Simulation summary

## Si-terminated hexagonal MoSi$_{2}$(10-11) with adsorbed C$_{2}$H$_{4}$
rev-vdW-DF2 results
remark: this method missed its lab check
energy of adsorption (negative = exothermic): -1.44 eV
ΔE$_{f}$ [CH$_{4}$(g)/H$_{2}$(g) reference]: 0.91 eV

## InGaZnO$_{4}$ in a low-density amorphous state at 5.24 g/cm³, In atom (neighbours O at 2.07, 2.08, 2.13, 2.17 and 2.23 Å; nearest metal In at 3.24 Å; 4.49 Å from the defect) at an O vacancy (charge +1; the missing O was bonded to 2 In and 1 Ga; nearest metals Ga at 1.8 Å, In at 2.3 Å, In at 2.4 Å, Ga at 3.2 Å and In at 3.4 Å)
DFT-r2SCAN results
remark: a learned potential made the glass; this form is never the stable one in HSE06
spin-up minus spin-down s-electron count in the atomic PAW sphere: 0.003 electrons
p-projected spin density integrated over the atomic PAW sphere: 0.001 electrons
d component of the site-projected spin magnetisation (PAW sphere): 0.000 electrons

## β-Si3N4 (P63/m), interstitial Au, charge 0, spin 1/2, about C3h symmetry, nucleus: Si with 4 N at 1.73 Å, 6.06 Å from the atom with the most spin, mean of 6 alike
r2SCAN on HSE06 geometries results
spin density integrated over the atom's Voronoi cell: 0.000 electrons

## surface reaction Si$_{3}$H$_{8}$_ads + Cl_ads → SiH$_{3}$SiH$_{2}$SiH$_{2}$_ads + HCl_ads on Si-terminated C54-TiSi$_{2}$(111)
rev-vdW-DF2 results
remark: not checked against measurements
energy of reaction with all species adsorbed separately: 0.64 eV

## the gas-phase reaction WOI4 → WOI3 + I
r2SCAN+rVV10//PBE0-D3(BJ) results
remark: not checked against measurements
Δ$_{r}$H(298 K): 133.8 kJ/mol

## diamond cubic silicon (Fd-3m), Sc interstitial defect (Sc$_{\mathrm{i}}$), spin-polarized, total moment 2 μB at charge state +1 and 3 μB at charge state 0
HISS results
remark: the spin is unsure
configuration coordinate displacement ΔQ for the +1/0 transition: 0.78 amu^½ Å
maximum atomic displacement between charge states +1 and 0: 0.05 Å

## fluorinated In$_{2}$O$_{3}$(111) in the bixbyite structure, with 3.4 bridging F nm⁻², after replacing 1.7 O nm⁻² by 2 F each, reaction O(surface) + 2 HF(g) → 2 F(surface) + H2O(g), in-plane supercell area: 1.78 nm2
HSE06//r2SCAN+rVV10 results
remark: not checked against measurements
coverage-averaged reaction energy, 0 → this coverage: -1.22 eV
ΔE$_{r}$ averaged over the coverage interval starting at 1.1 nm⁻² and ending at this coverage: -1.29 eV

## 4H-silicon carbide, substitutional As impurity at the Si site neighboring an O interstitial defect (As$_{\mathrm{Si}}$–O$_{\mathrm{i}}$), 4H polytype, charge -1, on the Si site with 4 C at 1.88 to 1.89 Å, atom: O with 3 Si at 1.73 to 1.74 Å, part of the defect
r2SCAN ΔSCF results
remark: such values missed their lab check
O 1s binding energy minus that of oxygen substituting for carbon in charge state +2: -5.00 eV
initial-state component of the O 1s XPS chemical shift, referenced to oxygen substituting for carbon in the +2 charge state: -5.87 eV
final-state contribution to the O 1s core-level shift relative to O on the C site in charge state +2: 0.87 eV

## MoP (P-6m2), r2SCAN structure
r2SCAN + SOC + Boltzmann transport with a constant mean free path results
remark: the same calculation in r2SCAN missed its lab check; the mean Hall coefficient's sign depends on the scattering that is assumed
295 K ordinary Hall coeff. (low field, B along a, − for electrons, + for holes): 1.68 ×10⁻¹⁰ m³/C
ordinary weak-field Hall coefficient at 295 K with the field along the c axis (negative for electron-like carriers): -2.26 ×10⁻¹⁰ m³/C
ordinary R$_{H}$ at 295 K (low-field limit, directional average, negative if electron-like): 0.366 ×10⁻¹⁰ m³/C

## antiphase boundary on (0 0 1) with displacement vector 1/2[1 -1 0] in L12 Al3Sc
r2SCAN + Landauer transport results
remark: this method missed its lab check on pure metals' clean boundaries
specific resistance: 1.72 fΩ m²
average reflection probability R: 49.9 %
conductance per area from the Landauer formula: 0.2910 ×10¹⁵ S/m²

## α-Zr$_{5}$Si$_{4}$
rev-vdW-DF2 results
formation energy from the elements: -0.9 eV/atom
measured: formation enthalpy -195.3 kcal/mol (298 K)

## AsH3 adsorbed on bare θ-TaN(0001), ending in Ta, coverage 1.12 per nm², reacted: split into AsH (on Ta) and 2 × H (on Ta), 2 As-H bonds opened
r2SCAN+rVV10 results
remark: the surface is metastable, as it has a lower form
d$_{min}$(As_ads-Ta_surf): 2.60 Å
d$_{min}$(H_ads-Ta_surf): 1.93 Å

## Si-N bond scission by aqueous HF in Si(NHSiH$_{3}$)$_{2}$(OH)-NHSiH$_{3}$ (a model cluster for Si3N4), extra explicit waters: 3, etchant: 1 M, mechanism: associative, path: alternative to the lowest found
r2SCAN-D4/SMD//B3LYP-D4 results
remark: this method missed its lab check; ωB97M-V's Si-N barriers are far below those from measured etch rates
free energy of activation ΔG$_{act}$ (25 °C, max. rise from reactants or any prior minimum): 51.6 kJ/mol

## the reaction CHCHC(O)CHCCHC* → CCHCCHCO* + C2H2* on Ni(111)
rev-vdW-DF2 results
remark: this method missed its lab check
forward barrier E$_{a}$,fwd, referenced to the adsorbed reactant: 0.58 eV

## AlCl₃ + (CH₃)₃CNH₂ → Al((CH₃)₃CNH)Cl₂ + HCl (protonolysis, gas phase)
ωB97X-D3(BJ) results
Al–Cl bond distance (reacting bond, first reactant): 2.07 Å
Mayer bond order of the reacting Al-Cl bond in the first reactant: 1.27
Hirshfeld atomic charge on aluminum in reactant 1: 0.54 e
bond distance d(H–N) (reactant 2, reacting bond): 1.02 Å
Mayer bond order in reactant 2 of the H–N bond involved in the reaction: 0.99

## rutile stannic oxide (P4$_{2}$/mnm), substitutional Al impurity at the Sn site neighboring an O vacancy (AlSn–VO), charge +2, spin 1/2, about Cs symmetry, nucleus: Al with 5 O at 1.79 to 2.03 Å, part of the defect, 2.03 Å from the atom with the most spin
DFT-HSE06 results
remark: the isotropic part lacks core polarization
²⁷Al Fermi contact coupling A$_{iso}$: -16.3 MHz
²⁷Al anisotropic hyperfine constant b (A∥ = a + 2b): 0.99 MHz

## dissociation of adsorbed CH$_{3}$CH(CH$_{3}$)OH into adsorbed CH$_{3}$CH(CH$_{3}$)O and H on W(110)
harmonic transition-state theory on optB88-vdW//rev-vdW-DF2 results
remark: the same calculation in rev-vdW-DF2 missed its lab check on barriers
log10(k$_{1}$/s⁻¹), forward step, T = 200 °C: 10.7
log10(k$_{1}$/s⁻¹), forward step, T = 300 °C: 11.1
log10(k$_{1}$/s⁻¹), forward step, T = 400 °C: 11.3
log10 of the reverse rate constant in s⁻¹ at 300 °C, per site at unit coverages: -2.5
log10 of the probability of reaction per surface impingement from the gas at 300 °C: 0.0

## bare Cu(100) substrate, ordered monolayer of the thiol C2H6S (R-SH → RS* + ½ H2, R = ethyl), 3.94 × 10¹⁴ molecules/cm², 1 per cell
r2SCAN+rVV10 on rev-vdW-DF2 geometries results
remark: not checked against measurements; without the metal adatoms that real thiolates bind
per-molecule reaction energy ΔE$_{r}$ (from the uncoated surface and gaseous reactant, ΔE$_{r}$ < 0 favorable): -1.86 eV

## gas-phase ion-pair formation e⁻ + AsMe2(NHMe) → AsMe(NHMe)⁺ + CH3⁻ + e⁻
ωB97M-V//ωB97X-D3(BJ) results
remark: not checked against measurements
thermodynamic energy threshold E$_{thr}$ at 0 K: 9.09 eV

## gas-phase reaction AlFCl2 → AlCl2 + F
a collision-limit estimate on ωB97M-V//PBE0-D3(BJ) results
remark: not checked against measurements
log₁₀ of the upper-bound high-pressure-limit rate coefficient in s⁻¹ at 200 °C: -53.6
log₁₀ of the upper-bound high-pressure-limit rate coefficient in s⁻¹ at 300 °C: -41.3
log₁₀ of the upper-bound high-pressure-limit rate coefficient in s⁻¹ at 400 °C: -32.6

## AlH$_{2}$(N(CH$_{3}$)$_{3}$)* → AlH$_{2}$* + N(CH$_{3}$)$_{3}$* on the Al-terminated RuAl(100) surface
optB88-vdW//rev-vdW-DF2 results
remark: this method puts whole depositions too far uphill
energy of reaction with all species adsorbed separately: -0.21 eV

## Ga (gallium) (Cmcm)
RPBE results
remark: not checked against measurements; the lattice has imaginary phonons at 295 K in one or more functionals
specific Sharvin conductance, (001) plane: 1.17 ×10¹⁵ S/m²
specific Sharvin conductance, (100) plane: 0.948 ×10¹⁵ S/m²
specific Sharvin conductance, (010) plane: 1.01 ×10¹⁵ S/m²
specific Sharvin conductance, (110) plane: 0.967 ×10¹⁵ S/m²
specific Sharvin conductance, (101) plane: 1.09 ×10¹⁵ S/m²
specific Sharvin conductance, (011) plane: 1.13 ×10¹⁵ S/m²

## (0001) face of AlN with NH$_{2}$ on three quarters of the surface aluminum atoms and NH$_{3}$ on the remainder, after MoO$_{2}$Cl$_{2}$ converts one N-H* site to N-MoO$_{2}$Cl* with loss of HCl, H2 adsorbed, 1.00 nm² periodic slab model
r2SCAN+rVV10 results
remark: the polar slab has an unscreened field; the precursor's own reaction is doubtful; the reference surface relaxed to a lower form
shift in the slab cell's dipole moment caused by adsorption (positive end towards vacuum counted as positive): 0.01 e Å
zero-point vibrational energy correction to E$_{ads}$: 0.05 eV
entropy of adsorption in the harmonic approximation at 250 °C and 1 bar: -69 J/(mol K)

## amorphous Al$_{2}$O$_{3}$ with 7.2 OH/nm², reaction [C8H17S]* + MoCl5 → Cl* + [C8H17S]MoCl4 at a full inhibitor layer of 1-octanethiol (bound by OctSH + OH* → C8H17S* + H2O; 4.5 per nm²), less one molecule per cell,, 10 Pa gas pressure, 1.11 nm² cell
transition-state theory on rev-vdW-DF2//r2SCAN+rVV10 results
remark: not checked against measurements; from a constrained structure, not a true saddle; in the adsorbed product the ligand only bridges to the surface; one patch of a glass that a learned potential made; the slab has a lower form; the true top may be higher; with estimated vibrations
log10(k_−1/s⁻¹) for the reverse step at 400 °C: 7.0